Calculated properties

Compound	Symmetry	Case	Method	d_NN(Mn–O) at q = +3 [angstrom]	off-centre displacement of the Mn atom at charge +3 [angstrom]	d_NN(Mn–O) at q = +1 [angstrom]	off-centre displacement of the Mn atom at charge +1 [angstrom]	d_NN(Mn–O) at q = 0 [angstrom]	off-centre displacement of the Mn atom at charge 0 [angstrom]
cubic SrTiO3	Pm-3m	Mn on Sr's site	DD-RSH-CAM	1.81	1.10	1.96	0.98	2.18	0.72